CaRhAl11 (P-1); r²SCAN+SOC; density of electronic states g(E) within roughly 0.4 eV on either side of the Fermi level 0.347 states/eV per atom
aluminium diboride (P6/mmm), Li incorporated on the Al sublattice (Li_Al), on 1 of 24 sublattice sites; r²SCAN+SOC; density of electronic states g(E) within roughly 0.4 eV on either side of the Fermi level 0.105 states/eV per atom
CoNi6Ge4 (P3m1); HISS; density of electronic states g(E) within roughly 0.4 eV on either side of the Fermi level 0.334 states/eV per atom
Si4GeSn3 (P3m1), In incorporated on the Sn sublattice (In_Sn) (site 1 of 3), 8.33% In-doped; MS2; density of electronic states g(E) within roughly 0.4 eV on either side of the Fermi level 0.125 states/eV per atom
Au8Ag3Ga2 (Cmmm), neutral vacancy on the Ag sublattice (V_Ag) (12-fold site), 26-atom simulation cell; HSE06; density of electronic states g(E) within roughly 0.4 eV on either side of the Fermi level 0.271 states/eV per atom
Au2Cu3Zn3 (Pmmm); PBEsol; density of electronic states g(E) within roughly 0.4 eV on either side of the Fermi level 0.278 states/eV per atom
Ir2AlInO8 (P-1); PBEsol; density of electronic states g(E) within roughly 0.4 eV on either side of the Fermi level 0.494 states/eV per atom; energy of mixing ΔE_mix (reference states: IrInO4 and IrAlO4, both in space group P21/c) 25.75 meV per atom
TiTaAl4 (Cmcm); r²SCAN+SOC; density of electronic states g(E) within roughly 0.4 eV on either side of the Fermi level 0.413 states/eV per atom
Pd5CuIn2 (Pbam), neutral vacancy on the In sublattice (V_In), 32-atom simulation cell; HSEsol; density of electronic states g(E) within roughly 0.4 eV on either side of the Fermi level 0.271 states/eV per atom
Pd5AgP (P4/mmm); r²SCAN; density of electronic states g(E) within roughly 0.4 eV on either side of the Fermi level 0.471 states/eV per atom
SrAgO2 (P4/mmm), neutral vacancy on the O sublattice (V_O), 32-atom simulation cell; r²SCAN; density of electronic states g(E) within roughly 0.4 eV on either side of the Fermi level 0.151 states/eV per atom
PdIn (Pm-3m), Cd incorporated on the Pd sublattice (Cd_Pd), on 1 of 16 sublattice sites; HSE06; density of electronic states g(E) within roughly 0.4 eV on either side of the Fermi level 0.272 states/eV per atom
Nb3CN2 (R32), Hf incorporated on the Nb sublattice (Hf_Nb) (site 1 of 2), on 1 of 24 sublattice sites; HSE06; density of electronic states g(E) within roughly 0.4 eV on either side of the Fermi level 0.286 states/eV per atom
Co2PtNi8 (C2/m); PBEsol+SOC; density of electronic states g(E) within roughly 0.4 eV on either side of the Fermi level 1.340 states/eV per atom; largest atomic spin magnetic moment 1.750 μ_B; max. abs. orbital moment on a single atom 0.085 μ_B
MgAu14Al (P4/mmm), Pt incorporated on the Au sublattice (Pt_Au) (site 4 of 5), on 1 of 28 sublattice sites; r²SCAN; density of electronic states g(E) within roughly 0.4 eV on either side of the Fermi level 0.312 states/eV per atom
tetragonal Pt3Al (P4/mbm), Ru incorporated on the Al sublattice (Ru_Al), on 1 of 8 sublattice sites; MVS (remark: doubtful: the run may have ended in a false, metastable or unconverged electronic or spin state); density of electronic states g(E) within roughly 0.4 eV on either side of the Fermi level 0.751 states/eV per atom; spin polarisation near the Fermi level -1.02 %; total magnetic moment per cell 0.589 μ_B; largest atomic spin magnetic moment 0.049 μ_B
Ca3Au8Si3 (P-1); r²SCAN; density of electronic states g(E) within roughly 0.4 eV on either side of the Fermi level 0.343 states/eV per atom
Ca2Pd3AuSi4 (P-4m2), Cu substituting for Au, 1 in 4; OFR2; density of electronic states g(E) within roughly 0.4 eV on either side of the Fermi level 0.468 states/eV per atom
Ca2Ni3AlSi4 (P-4m2), Tl substituting for Al, 1 in 4; PBEsol; density of electronic states g(E) within roughly 0.4 eV on either side of the Fermi level 0.400 states/eV per atom
CaSn2P2 (R-3m); LDA; density of electronic states g(E) within roughly 0.4 eV on either side of the Fermi level 0.137 states/eV per atom
NbW3S8 (Pm); HSE06+D3(BJ); density of electronic states g(E) within roughly 0.4 eV on either side of the Fermi level 0.200 states/eV per atom
TaW3Se5Te3 (P3m1); r²SCAN; density of electronic states g(E) within roughly 0.4 eV on either side of the Fermi level 0.242 states/eV per atom
InCoTiSe3 (P21/m), neutral In vacancy, 36-atom cell; HSE06; density of electronic states g(E) within roughly 0.4 eV on either side of the Fermi level 0.132 states/eV per atom; spin polarisation near the Fermi level 15.09 %; total magnetic moment per cell 11.36 μ_B; largest atomic spin magnetic moment 1.958 μ_B
NiBiTe (Pmn2_1); HSE12s; density of electronic states g(E) within roughly 0.4 eV on either side of the Fermi level 0.423 states/eV per atom
Y5N (R-3m); r²SCAN; density of electronic states g(E) within roughly 0.4 eV on either side of the Fermi level 1.073 states/eV per atom
CaRhAl5 (P4/mmm), Pb substituting for Al (12-fold site), 1 in 20; HSE06; density of electronic states g(E) within roughly 0.4 eV on either side of the Fermi level 0.270 states/eV per atom
φ-AgIn2, Lu incorporated on the In sublattice (Lu_In), on 1 of 16 sublattice sites; r²SCAN; density of electronic states g(E) within roughly 0.4 eV on either side of the Fermi level 0.370 states/eV per atom
ScMnRuSi2 (I-4m2), neutral Si antisite on the Sc site (Si_Sc), 25-atom simulation cell; HISS; density of electronic states g(E) within roughly 0.4 eV on either side of the Fermi level 0.284 states/eV per atom; spin polarisation near the Fermi level 0.74 %; total magnetic moment per cell 15.88 μ_B; largest atomic spin magnetic moment 3.730 μ_B
FePd2Au (P4/mmm), Ru incorporated on the Fe sublattice (Ru_Fe), on 1 of 8 sublattice sites; AM05; density of electronic states g(E) within roughly 0.4 eV on either side of the Fermi level 0.769 states/eV per atom; spin polarisation near the Fermi level -35.04 %; total magnetic moment per cell 25.97 μ_B; largest atomic spin magnetic moment 3.118 μ_B
V2Pd (P4/nmm), neutral Pd antisite on the vanadium site (Pd_V) (next to 4 Pd and 4 V), 24-atom simulation cell; r²SCAN; density of electronic states g(E) within roughly 0.4 eV on either side of the Fermi level 0.927 states/eV per atom
Hf2Pd3Ag (P4mm), neutral vacancy on the Ag sublattice (V_Ag), 24-atom simulation cell; HSE06; density of electronic states g(E) within roughly 0.4 eV on either side of the Fermi level 0.365 states/eV per atom
Sc2Rh4Pt2B (I4/mmm), neutral Pt-on-Rh antisite, 36-atom cell; r²SCAN+SOC; density of electronic states g(E) within roughly 0.4 eV on either side of the Fermi level 0.606 states/eV per atom